First-principles data

We ran ωB97M-V//ωB97X-D3(BJ) on the gas-phase dissociation InMePh⁺ → InPh⁺ + CH3 (remark: not checked against measurements) and found that its ΔE of dissociation at 0 K is 2.67 eV. When the gas-phase dissociation Ru(dmae)⁻ → Ru⁻ + dmae (dmae: 2-dimethylaminoethoxo) is calculated with ωB97M-V//ωB97X-D3(BJ) (remark: not checked against measurements; an atom's spin-orbit lowering may be too small), the ΔE of dissociation at 0 K is 2.85 eV. We ran ωB97M-V//ωB97X-D3(BJ) on the gas-phase dissociation AlEt2Cl⁻ → AlEt2 + Cl⁻ (remark: not checked against measurements) and found that its ΔE of dissociation at 0 K is 2.07 eV. When Br⁻ formation from gas-phase MoO₂ClBr⁻ by neutral loss of MoO₂Cl is calculated with ωB97M-V//ωB97X-D3(BJ) (remark: not checked against measurements), the ΔE of dissociation at 0 K is 3.01 eV. We ran ωB97M-V//ωB97X-D3(BJ) on the gas-phase dissociation VO(OMe)2⁻ → VO(OMe)⁻ + OCH3 (remark: not checked against measurements; unsure, as CCSD(T) disagrees) and found that its ΔE of dissociation at 0 K is 4.15 eV. When the reaction MoO₂S⁺(g) → MoOS(g) + O⁺(g) is calculated with ωB97M-V//ωB97X-D3(BJ) (remark: not checked against measurements), the ΔE of dissociation at 0 K is 9.89 eV. We ran ωB97M-V//ωB97X-D3(BJ) on the reaction GeH₂Br⁺(g) → GeH₂(g) + Br⁺(g) (remark: not checked against measurements) and found that its ΔE of dissociation at 0 K is 6.20 eV. We ran ωB97M-V//ωB97X-D3(BJ) on the gas-phase dissociation TaCl(NMe2)⁻ → Ta(NMe2) + Cl⁻ (remark: not checked against measurements; a ground state's spin is unsure) and found that its ΔE of dissociation at 0 K is 2.18 eV. We ran ωB97M-V//ωB97X-D3(BJ) on O⁻ formation from gas-phase OsO₂Cl⁻ by neutral loss of OsOCl (remark: not checked against measurements; includes a large, rough spin-orbit shift) and found that its ΔE of dissociation at 0 K is 7.15 eV. We ran ωB97M-V//ωB97X-D3(BJ) on the gas-phase dissociation InH2(SMe)⁻ → InH2⁻ + SMe (remark: not checked against measurements) and found that its ΔE of dissociation at 0 K is 2.47 eV. We ran ωB97M-V//ωB97X-D3(BJ) on Cl⁻ formation from gas-phase ScCl₂(SH)⁻ by neutral loss of ScCl(SH) (remark: not checked against measurements) and found that its ΔE of dissociation at 0 K is 3.31 eV. We ran ωB97M-V//ωB97X-D3(BJ) on the gas-phase dissociation Hdmamp⁺ → CH3C(CH2)(CH3)OH⁺ (rearranged) + NMe2 (parent molecule: 1-dimethylamino-2-methyl-2-propanol) (remark: not checked against measurements) and found that its ΔE of dissociation at 0 K is 1.68 eV. We ran ωB97M-V//ωB97X-D3(BJ) on the gas-phase dissociation TeO2(OH)2⁺ → TeO2(OH)⁺ (rearranged) + OH (remark: not checked against measurements) and found that its ΔE of dissociation at 0 K is 1.00 eV. We ran ωB97M-V//ωB97X-D3(BJ) on the gas-phase dissociation Sn(dmamp)⁺ → Sn + dmamp⁺ (rearranged) (dmamp: 1-dimethylamino-2-methyl-2-propoxo) (remark: not checked against measurements; an atom's spin-orbit lowering may be too small) and found that its ΔE of dissociation at 0 K is 3.05 eV. We ran ωB97M-V//ωB97X-D3(BJ) on the gas-phase dissociation TiCl(OMe)3⁻ → Ti(OMe)3⁻ + Cl (remark: not checked against measurements) and found that its ΔE of dissociation at 0 K is 5.21 eV. When F⁻ formation from gas-phase TiF₂Cl₂⁻ by neutral loss of TiFCl₂ is calculated with ωB97M-V//ωB97X-D3(BJ) (remark: not checked against measurements), the ΔE of dissociation at 0 K is 4.66 eV. When the reaction SnBrI₂⁺(g) → SnBrI(g) + I⁺(g) is calculated with ωB97M-V//ωB97X-D3(BJ) (remark: not checked against measurements), the ΔE of dissociation at 0 K is 3.31 eV. We ran ωB97M-V//ωB97X-D3(BJ) on the gas-phase dissociation HfCpMe2⁻ → HfMe2⁻ + Cp (remark: not checked against measurements) and found that its ΔE of dissociation at 0 K is 4.36 eV. When the gas-phase dissociation c-C3F6O⁺ (rearranged) → C2F3O⁺ (SMILES F[C]1OC1(F)F) (rearranged) + CF3 (parent molecule: hexafluoropropylene oxide) is calculated with ωB97M-V//ωB97X-D3(BJ) (remark: not checked against measurements), the ΔE of dissociation at 0 K is 1.40 eV. We ran ωB97M-V//ωB97X-D3(BJ) on the gas-phase dissociation CrO2Cl(NH2)⁻ → CrO2Cl⁻ + NH2 (remark: not checked against measurements; unsure, as CCSD(T) disagrees; the double hybrid and the other functionals disagree) and found that its ΔE of dissociation at 0 K is 2.25 eV. When the breakup of the free negative ion SnH(SiH₃)⁻ into Sn(SiH₃)⁻ and H fragments is calculated with ωB97M-V//ωB97X-D3(BJ) (remark: not checked against measurements), the ΔE of dissociation at 0 K is 2.62 eV. We ran ωB97M-V//ωB97X-D3(BJ) on the dissociation of rearranged SiH₄⁺ into SiH₃ and H⁺ in the gas phase (remark: not checked against measurements) and found that its ΔE of dissociation at 0 K is 6.49 eV. When the gas-phase dissociation ZrCpF⁻ → ZrF⁻ + Cp is calculated with ωB97M-V//ωB97X-D3(BJ) (remark: not checked against measurements; a ground state's spin is unsure), the ΔE of dissociation at 0 K is 4.25 eV. When the gas-phase dissociation Ir(PF3)2⁺ → Ir(PF3) + PF3⁺ is calculated with ωB97M-V//ωB97X-D3(BJ) (remark: not checked against measurements), the ΔE of dissociation at 0 K is 5.24 eV. We ran ωB97M-V//ωB97X-D3(BJ) on the gas-phase dissociation SeHBr⁻ → SeH + Br⁻ (remark: not checked against measurements) and found that its ΔE of dissociation at 0 K is 0.59 eV. We ran ωB97M-V//ωB97X-D3(BJ) on the gas-phase dissociation BBr3(py)⁻ → BBr3⁻ + pyridine (py: pyridine) (remark: not checked against measurements) and found that its ΔE of dissociation at 0 K is 1.97 eV. When the gas-phase dissociation MoO2Cl(OEt)⁻ → MoO2(OEt) + Cl⁻ is calculated with ωB97M-V//ωB97X-D3(BJ) (remark: not checked against measurements), the ΔE of dissociation at 0 K is 2.69 eV. When the reaction WF₃Cl₂⁺(g) → WF₂Cl₂(g) + F⁺(g) is calculated with ωB97M-V//ωB97X-D3(BJ) (remark: not checked against measurements), the ΔE of dissociation at 0 K is 13.27 eV. We ran ωB97M-V//ωB97X-D3(BJ) on the gas-phase dissociation InMe(NCO)⁺ → In(NCO)⁺ + CH3 (remark: not checked against measurements) and found that its ΔE of dissociation at 0 K is 3.04 eV. We ran ωB97M-V//ωB97X-D3(BJ) on the gas-phase dissociation SiHClBr⁺ → SiHCl⁺ + Br (remark: not checked against measurements) and found that its ΔE of dissociation at 0 K is 3.99 eV. We ran ωB97M-V//ωB97X-D3(BJ) on the gas-phase dissociation ZrCl2(OMe)2⁻ → ZrCl2(OMe) + OCH3⁻ (remark: not checked against measurements) and found that its ΔE of dissociation at 0 K is 3.90 eV. We ran ωB97M-V//ωB97X-D3(BJ) on the gas-phase dissociation ZnCl(OEt)⁻ → Zn(OEt) + Cl⁻ (remark: not checked against measurements) and found that its ΔE of dissociation at 0 K is 1.70 eV.